DFT results

optB88-vdW//rev-vdW-DF2 predicts that the reaction Ni(PF3)4(g) + 1/2 Si2Cl6(g) + 3/2 H2(g) → NiSi(s) + 4 PF3(g) + 3 HCl(g) (remark: this method missed its lab check, putting depositions too far uphill) has a reaction free energy at 200 °C with each gas at 1 bar of 0.03 eV, a reaction free energy at 300 °C with each gas at 1 bar of -0.60 eV and a reaction free energy at 400 °C with each gas at 1 bar of -1.21 eV.